Simulation summary

Compound & Space group & System & Functional & Remark & Result \\
\hline
Ti4AlC3 & P63/mmc & interstitial Se & r2SCAN & with the framework broken & E_b of one added Se atom -0.64 eV \\
Sr2YSbO6 & P21/c & - & HSE06 & - & calculated energy gap 5.85 eV \\
LaNdAl6 & P-6m2 & - & r2SCAN & - & shear modulus μ 43 GPa; E-modulus 107 GPa \\
CaLaCu4 & Imm2 & - & r2SCAN & - & shear modulus μ 21 GPa; E-modulus 58 GPa \\
MgAl2GeN4 & I-42m & - & an optimally tuned hybrid (PBE-based, with a spin-orbit correction) & - & calculated lowest direct band gap minus fundamental band gap from the optimally tuned hybrid 0.00 eV \\
(10-10)-oriented Hf5TiN6 surface & P-3m1 & - & the study of adsorption in HSE06+D4 (starting from r2SCAN's structures) & - & CO adsorption energy (HSE06+D4) -1.315 eV \\
Zr3Ge2 & P4/mbm & - & r2SCAN+rVV10 & - & shear modulus μ 88 GPa; E-modulus 216 GPa \\
Ba3PtO4 & P4/mbm & - & r2SCAN+rVV10 & - & formation enthalpy -2.26 eV atom⁻¹ \\
LaLuO3 & Pnma & (100) surface & band alignment (HSE06, as a correction to r2SCAN) & - & E_CBM − E_CBM(InP) at the HSE06 level 4.09 eV; HSE06 hole injection barrier from InP 0.89 eV; limiting energy barrier from InP at the lowest-energy facet with the HSE06 hybrid functional 0.89 eV \\
CaAg2Zn3 & P6/mmm & - & r2SCAN & - & formation enthalpy -0.24 eV atom⁻¹ \\
CaSc2Cu9 & R-3m & - & r2SCAN & - & magnetic moment 0.00 Bohr magnetons per atom \\
Be16Si15CAs32 & I-4 & - & r2SCANh & - & magnetic moment 0.00 Bohr magnetons per atom \\
Nb6IrGa & Pm-3 & (100) surface & RPA, on RPBE's structures & - & adsorption energy of CO in the random phase approximation -2.04 eV \\
Ce2NdNi9 & R-3m & - & r2SCAN & 4f moments left out & magnetic moment 0.00 Bohr magnetons per atom \\
SrGa & R-3m & - & r2SCAN+rVV10 & - & volume 33.8 Å3/atom \\
Li2Mn2O3 & R-3m & - & r2SCAN+U & - & B_0 128 GPa \\
Mg2CdZnSe4 & I-42m & - & r2SCAN & - & magnetic moment 0.00 Bohr magnetons per atom \\
Sc3P2Te & P63/mmc & - & r2SCAN & - & B_0 91 GPa \\
Ho3GaSe2 & Immm & - & r2SCAN & - & mass per unit volume 8.35 g/cc; formation energy with respect to competing phases 3 meV atom⁻¹; DOS at the Fermi level 0.18 per eV per atom \\
Ti5VIr6 & Immm & - & r2SCAN & - & volume 14.7 Å3/atom \\
Ti8N8H & F-43m & no spin & r2SCAN & - & formation enthalpy -1.68 eV atom⁻¹ \\
Sc6Sn2O & P-3m1 & - & linear response in LDA & - & maximum Stoner product Iχ_0 0.91 \\
LiTlCdSe3 & Cm & - & HSE06 & - & calculated energy gap 1.43 eV \\
PbNi(BO3)2 & R-3 & start: r²SCAN & DFT (r2SCAN) & - & r²SCAN bandgap before the G₀W₀ correction 1.53 eV \\
RbMoSbO6 & Ima2 & - & HSE06 & - & formation enthalpy -1.79 eV atom⁻¹ \\
SnGeO4 & P21/c & - & DD-r2SCANH with spin-orbit coupling & - & offset of the lowest direct gap above the band gap computed with DD-r²SCANH 0.00 eV \\
AgMg2AlTe4 & I-42m & - & QSGW with the vertex & - & bandgap E_g (QSGW + vertex) 3.28 eV; minimum vertical gap E_g,dir at the vertex-corrected QSGW level 3.28 eV \\
Ba3WO6 (tribarium tungstate) & Fm-3m & - & HSE06 & - & calculated min. direct gap 4.13 eV; calculated SOC-corrected band gap 4.08 eV \\
(0001)-oriented SnGe7Te8 surface & R3m & - & r2SCAN+rVV10 & - & specific surface energy 0.39 J m⁻² \\
Tl4SnI6 & Pbam & neutral iodine vacancy defect, iodine-rich environment & r2SCAN+rVV10 & - & formation energy 2.39 eV \\
MgOsO4 & Cmmm & - & r2SCAN, for its lowest face & - & surface energy γ 0.83 J m⁻²; Φ 5.91 eV \\
Zr5Sb3S & P63/mcm & - & r2SCAN+rVV10 & - & shear modulus μ 61 GPa; E-modulus 157 GPa \\